Computed values

formula & symmetry & case & theory & remark & result \\
\hline
spinel TiCrCuS$_{4}$ & No. 74 & - & DFT (r2SCAN) & - & density of states within about 0.4 eV of the Fermi level 0.155 states/eV per atom; spin polarisation near the Fermi level 20.61 %; largest spin moment on one atom 2.976 μB \\
LiB4Ge & Pmmm & neutral B vacancy (site 2 of 2), 24-atom cell & DFT (PBE) & - & density of states within about 0.4 eV of the Fermi level 0.219 states/eV per atom \\
hexagonal AuLi$_{2}$P & No. 194 & Mg$_{\mathrm{Au}}$, 12.5% Mg & DFT (r2SCAN) & - & density of states within about 0.4 eV of the Fermi level 0.101 states/eV per atom \\
trigonal SnGa$_{4}$Ba & No. 156 & - & DFT (r2SCAN) & - & density of states within about 0.4 eV of the Fermi level 0.414 states/eV per atom \\
trigonal AlCuNi & No. 156 & neutral Al$_{\mathrm{Ni}}$, 27-atom cell & DFT (PBEsol) & doubtful: the average over energy may be far from the value at the Fermi level itself, and can even change the other way & density of states within about 0.4 eV of the Fermi level 0.529 states/eV per atom \\
AuCuInSn & P3m1 & - & DFT (PBEsol) & - & density of states within about 0.4 eV of the Fermi level 0.341 states/eV per atom \\
rhombohedral ThB$_{2}$C & No. 166 & N$_{\mathrm{B}}$, 1 in 12 & DFT (PBEsol) & - & density of states within about 0.4 eV of the Fermi level 0.305 states/eV per atom \\
tetragonal Cu$_{2}$BaAs$_{2}$ & No. 139 & Sb$_{\mathrm{As}}$, 1 in 10 & DFT (PBEsol) & - & density of states within about 0.4 eV of the Fermi level 0.421 states/eV per atom \\
RuNi6Al7 & P4/mmm & Fe substituting for Ni (site 1 of 3), 8.33% Fe & DFT (PBE) & - & density of states within about 0.4 eV of the Fermi level 0.478 states/eV per atom; spin polarisation near the Fermi level 1.08 %; net spin moment of the cell 1.079 μB; largest spin moment on one atom 0.930 μB \\
Ta3NbC4 & Cmmm & Mo substituting for Ta (site 2 of 2), 1 in 12 & DFT (PBEsol) & - & density of states within about 0.4 eV of the Fermi level 0.333 states/eV per atom \\
erlichmanite (OsS$_{2}$) & - & - & DFT (PBE) & doubtful: the average over energy may be far from the value at the Fermi level itself, and can even change the other way & density of states within about 0.4 eV of the Fermi level 0.045 states/eV per atom \\
tetragonal Ni$_{3}$Co$_{3}$Fe$_{2}$ & No. 115 & - & revPBE & - & density of states within about 0.4 eV of the Fermi level 0.852 states/eV per atom; spin polarisation near the Fermi level -57.73 %; largest spin moment on one atom 2.797 μB \\
Ti3Co3GeSi2 & P31m & - & DFT (PBEsol) & - & density of states within about 0.4 eV of the Fermi level 0.730 states/eV per atom \\
tetragonal LaC2 & I4/mmm & neutral O interstitial, 24-atom cell & DFT (r2SCAN) & - & density of states within about 0.4 eV of the Fermi level 0.257 states/eV per atom \\
trigonal Ge$_{2}$SiC & No. 156 & - & DFT (PBEsol) & - & density of states within about 0.4 eV of the Fermi level 0.178 states/eV per atom \\
tetragonal Al$_{2}$RhRu & No. 123 & - & DFT (PBEsol) & - & density of states within about 0.4 eV of the Fermi level 0.401 states/eV per atom; shear modulus (Hill average) 120.5 GPa; Young's modulus (Hill average) 304.9 GPa; elastic constant C11 364.0 GPa; elastic constant C12 144.8 GPa; elastic constant C13 140.3 GPa \\
trigonal Al$_{3}$Pt$_{2}$ & No. 164 & Ga$_{\mathrm{Al}}$ (11-fold site), 1 in 18 & PW91 & - & density of states within about 0.4 eV of the Fermi level 0.192 states/eV per atom \\
trigonal CeY$_{2}$H$_{9}$ & No. 164 & - & DFT (PBEsol) & doubtful & density of states within about 0.4 eV of the Fermi level 0.406 states/eV per atom; spin polarisation near the Fermi level 70.54 % \\
tetragonal Ni$_{2}$CoFe$_{3}$ & No. 123 & Zn$_{\mathrm{Ni}}$, 12.5% Zn & DFT (PBEsol) & - & density of states within about 0.4 eV of the Fermi level 1.043 states/eV per atom; spin polarisation near the Fermi level -22.66 %; net spin moment of the cell 38.58 μB; largest spin moment on one atom 2.503 μB \\
TaWS4 & Cm & neutral S vacancy (site 1 of 4), 36-atom cell & optB88-vdW & - & density of states within about 0.4 eV of the Fermi level 0.432 states/eV per atom \\
trigonal Sn$_{2}$NbS$_{6}$ & No. 164 & P$_{\mathrm{S}}$ (site 3 of 3), 1 in 24 & PBE+D3(BJ) & - & density of states within about 0.4 eV of the Fermi level 0.214 states/eV per atom \\
rhombohedral AlInB$_{2}$P$_{4}$ & No. 160 & neutral v$_{\mathrm{P}}$ (next to 1 Al and 3 B), 32-atom cell & DFT (r2SCAN) & - & density of states within about 0.4 eV of the Fermi level 0.126 states/eV per atom \\
tetragonal Nb$_{2}$TaTiC$_{4}$ & No. 99 & neutral v$_{\mathrm{Ti}}$, 32-atom cell & r²SCAN+rVV10+SOC & - & density of states within about 0.4 eV of the Fermi level 0.268 states/eV per atom \\
orthorhombic InMgBa$_{2}$Ge$_{2}$ & No. 25 & Cd$_{\mathrm{Mg}}$, 1 in 4 & DFT (r2SCAN) & - & density of states within about 0.4 eV of the Fermi level 0.412 states/eV per atom \\